Within r2SCAN+U, DyCu(TeO3)2Cl (P21/c) is found to have a mean spins with what they induce (Cu) of 1 μB.